DFT results

Task: estimate the DFT-PBE result for monoclinic ZnCd3Se2Te2 (#8).
Answer: lowest zone-center optical phonon frequency (negative if imaginary) 30.67 1/cm